First-principles data

DFT (LDA) run on ordered Rb0.5K0.5GeH3 (Pm, No. 6) finished: energy of formation = -0.22 eV/atom
DFT-r2SCAN run on SrGe2As2 (R-3m) (remark: doubtful: it includes the strain energy of another functional's geometry) finished: energy of formation = -0.47 eV/atom
DFT-r2SCAN run on Co4Pt4NiRh5 (Pm) (remark: doubtful: it includes the strain energy of another functional's geometry) finished: energy of formation = 0.02 eV/atom
DFT-r2SCAN run on La4Po3Te (Pm-3m, No. 221) finished: energy of formation = -1.57 eV/atom
MACE-MPA-0+D3(BJ) (machine-learned potential) run on InAlS2Se (Cmc2_1, No. 36) finished: energy of formation = -0.84 eV/atom
DFT-PBEsol run on RuRh2 (I4/mmm) finished: energy of formation = 0.00 eV/atom
PET-OMAD-S (machine-learned potential) run on ordered W2MoZr0.5Ti0.5S8 (Amm2, No. 38) (remark: doubtful: it includes the strain energy of another functional's geometry) finished: energy of formation = -0.99 eV/atom
DFT-r2SCAN run on Ir3ZnGa2 (P4/mmm, No. 123) finished: energy of formation = -0.42 eV/atom
rVV10 run on Ca3IrAl3Si2 (P-62m, No. 189) finished: energy of formation = -0.55 eV/atom
DFT (LDA) run on Hf2TaNi (P4/mmm, No. 123) (remark: doubtful: it includes the strain energy of another functional's geometry) finished: energy of formation = -0.16 eV/atom
DFT (LDA) run on Sn2TiTe5Se (Cm, No. 8) (remark: doubtful: it includes the strain energy of another functional's geometry) finished: energy of formation = -0.32 eV/atom
PET-OMat-S (machine-learned potential) run on Nb4SnC2S (P-6m2, No. 187) finished: energy of formation = -0.65 eV/atom
DFT-HSE06 run on Nb2Ir2In (P4/mbm, No. 127) (remark: doubtful: it includes the strain energy of another functional's geometry) finished: energy of formation = -0.54 eV/atom
PET-OMat-S (machine-learned potential) run on Mn4ZnGaC2 (P-6m2, No. 187) finished: energy of formation = -0.15 eV/atom
DFT-HSE06 run on GaLuO3 (Cmcm, No. 63) finished: energy of formation = -2.79 eV/atom
DFT-HSE06 run on Ba2AgO4 (I4/mmm, No. 139) (remark: doubtful: it includes the strain energy of another functional's geometry) finished: energy of formation = -1.45 eV/atom
DFT-PBEsol run on MnCoFe3Ni3 (I4mm, No. 107) finished: energy of formation = 0.05 eV/atom
DFT-HSE06 run on Ta10W (C2/m, No. 12) (remark: doubtful: it includes the strain energy of another functional's geometry) finished: energy of formation = -0.02 eV/atom
N12 run on Ag3Au5Ga6 (Amm2) (remark: doubtful: it includes the strain energy of another functional's geometry) finished: energy of formation = -0.09 eV/atom
DFT-HSE06 run on Cs2PbGe2Te4 (C2/m) finished: energy of formation = -0.55 eV/atom
HSE06+D3(BJ) run on TaOBr2I (C2/m) (remark: doubtful: it includes the strain energy of another functional's geometry) finished: energy of formation = -1.61 eV/atom
DFT-HSE06 run on ordered Ga0.5Al0.5As0.25Sb0.75 (Cm, No. 8) finished: energy of formation = -0.32 eV/atom
DFT-PBEsol run on Bi2Ge3O9 (P6_3/m, No. 176) (remark: doubtful: it includes the strain energy of another functional's geometry) finished: energy of formation = -1.40 eV/atom
DFT-r2SCAN run on NaLiRa2Ag2As4 (C222) finished: energy of formation = -0.72 eV/atom
SevenNet-l3i5 (machine-learned potential) run on YRu4As2P10 (P1) finished: energy of formation = -0.64 eV/atom
DFT-PBEsol run on Co7Ag5Cu2 (P3m1, No. 156) finished: energy of formation = 0.26 eV/atom
MS-B86bl run on Y2MoWAs6 (Pm) finished: energy of formation = -0.19 eV/atom
r2SCAN-L run on PdNiF2 (R-3m, No. 166) (remark: doubtful: it includes the strain energy of another functional's geometry) finished: energy of formation = -1.05 eV/atom
SG4 run on Zr3Si2 (P4/mbm, No. 127) finished: energy of formation = -1.01 eV/atom; vs lab value: formation enthalpy = -0.798 eV/atom (298 K)
mBEEF run on Ti5WRu4 (P4/mmm, No. 123) (remark: doubtful: it includes the strain energy of another functional's geometry) finished: energy of formation = -0.70 eV/atom
TPSS run on SrB6 (Pm-3m) (remark: doubtful: it includes the strain energy of another functional's geometry) finished: energy of formation = -0.48 eV/atom; vs lab value: formation enthalpy = -50.4 kcal/mol (298 K)
DFT-r2SCAN run on CoPdNi4 (P3m1, No. 156) (remark: doubtful: it includes the strain energy of another functional's geometry) finished: energy of formation = 0.06 eV/atom